DFT results

Q: What does r²SCAN give for Pd32N in Pm-3m (no spin)?
A: The ρ is 11.67 g/cm³, the cohesive energy of the solid is 4.07 eV/atom and the electronic density of states at the Fermi level N(EF) is 1.782 per eV per atom.

Task: estimate the r²SCAN result for orthorhombic ruthenium ditelluride (no spin).
Answer: calculated energy band gap 0.52 eV
When RuTe2 (phase not stated) is measured, the band gap is 0.25 eV.

Q: What does r2SCAN+rVV10 give for LuTlTe2 in R-3m?
A: The formation energy of the most stable exchange antisite pair is 2.32 eV.

Q: What does TASK give for BeKAsO4 in I-4?
A: The TASK-calculated energy separation between the lowest direct gap and the fundamental gap is 0.00 eV.

Task: estimate the r2SCAN+rVV10 result for Sn3F8 (tritin octafluoride) in P21/c.
Answer: atomic volume 15.0 A^3/atom

Task: estimate the r2SCAN+rVV10 result for LiGeON in Pca21.
Answer: ρ 4.23 g/cm³, signed distance to the hull of all other phases (positive above) -12 meV atom⁻¹ and cohesive energy of the solid 4.69 eV/atom

Q: What does SCAN give for a F(i) center in ZrHf3N4 in P63/mmc?
A: The single-atom fluorine binding energy in the host is 1.44 eV, the volume change on inserting one F atom is 10.1 Å3 and the Δμ_tot of the cell upon incorporation of a single F atom is 0.00 Bohr magnetons.

Task: estimate the HSE06 result for CrCo16Ge7O32 in P-43m.
Answer: calculated energy band gap 3.18 eV

Q: What does r²SCAN give for CoSmAsO in P4/nmm (remark: 4f levels left out)?
A: The calculated energy band gap is 0.00 eV.

Task: estimate the r²SCAN result for Mg6Pb2Si in Immm.
Answer: ρ 4.40 g/cm³, signed distance to the hull of all other phases (positive above) 13 meV atom⁻¹ and cohesive energy of the solid 2.46 eV/atom

Task: estimate the r2SCAN+rVV10 result for Bi3SbTe6 in R3m.
Answer: ρ 7.29 g/cm³, signed distance to the hull of all other phases (positive above) 0 meV atom⁻¹ and cohesive energy of the solid 2.78 eV/atom

Q: What does r2SCAN+U give for SrFe2O(PO4)2 in Pnma?
A: The B0 is 91 GPa.

Q: What does r²SCAN give for the (331) surface of L21 InZrAu2?
A: The surface energy σ is 1.08 J/m².

Task: estimate the r²SCAN result for Co2FeMn in P4/mmm.
Answer: atomic volume 11.5 A^3/atom

Task: estimate the r2SCAN+rVV10 result for CrSbSe4 in C2/m.
Answer: formation enthalpy -0.47 eV/atom

Q: What does the study of a defect (r2SCAN+rVV10, against HSE06's band edges, with one trapped carrier's self-interaction removed) give for an Ag(Cd) center in Zn4CdTe5 in P3m1?
A: The defect formation energy for a midgap Fermi level, minimized over the allowed atomic chemical potentials is -0.22 eV.

Task: estimate the r²SCAN result for Sr2F5 in Ibam.
Answer: ρ 4.58 g/cm³, signed distance to the hull of all other phases (positive above) 32 meV atom⁻¹, cohesive energy of the solid 4.75 eV/atom and electronic density of states at the Fermi level N(EF) 0.10 per eV per atom

Task: estimate the r²SCAN result for Ni3Ca2O8 in C2/m.
Answer: B0 147 GPa

Task: estimate the HSE06 result for HgCuAgSiSe4 in I-4.
Answer: calculated Eg^dir 0.89 eV and calculated Eg^SOC 0.81 eV

Task: estimate the r²SCAN result for the (11-1) surface of Ca2InTaO6 in P21/c.
Answer: surface energy σ 1.37 J/m²

Task: estimate the r2SCAN+rVV10 result for the (001) surface of Ca2Sr2P2O in I4/mmm.
Answer: surface energy σ 0.65 J/m²

Q: What does r²SCAN give for Hf5YN6 in C2/m?
A: The ρ is 12.32 g/cm³, the signed distance to the hull of all other phases (positive above) is 43 meV atom⁻¹, the cohesive energy of the solid is 7.34 eV/atom and the electronic density of states at the Fermi level N(EF) is 0.27 per eV per atom.

Q: What does r2SCAN+rVV10 give for GaIn2Cu3Se6 in C2?
A: The formation enthalpy is -0.54 eV/atom.

Task: estimate the r²SCAN result for a V(Ag)⁰ center in RhAgS2 in R3m.
Answer: change in net magnetic moment per vacancy 0.00 Bohr magnetons

Task: estimate the r²SCAN result for the (111) surface of Sc2SiAs in Cmcm.
Answer: workfunction 4.04 eV

Task: estimate the r²SCAN result for Th4Si3S in I4/mmm.
Answer: ρ 8.10 g/cm³, signed distance to the hull of all other phases (positive above) -10 meV atom⁻¹, cohesive energy of the solid 6.19 eV/atom and electronic density of states at the Fermi level N(EF) 0.41 per eV per atom

Task: estimate the r2SCAN+rVV10 result for Rh7MoSe36Cl24 in P1.
Answer: formation enthalpy -0.48 eV/atom

Q: What does r2SCANh give for CuIn3Se5 in P1?
A: The atomic volume is 27.3 A^3/atom.

Task: estimate the HSE06 result for BeMgTe2 in I-42d.
Answer: magnetic moment per atom 0.00 μ_B/atom

Task: estimate the r²SCAN result for Ga8Al7BiAs8P8 in P1.
Answer: optical dielectric constant calculated with r2SCAN 10.56

Task: estimate the optB86b-vdW result for As2TeSe2 in P21/m.
Answer: ρ 5.78 g/cm³ and signed distance to the hull of all other phases (positive above) 41 meV atom⁻¹

Task: estimate the a fit to the RPA's screening (on r2SCAN's bands) result for chalcopyrite CuAlS2 in I-42d.
Answer: screening wavenumber 1.30 Å⁻¹